Computed values

Within DFT (r2SCAN), the (100) face of NbO4Si [I4_1/amd, No. 141] is found to have an E_vac − E_VBM of 4.29 eV.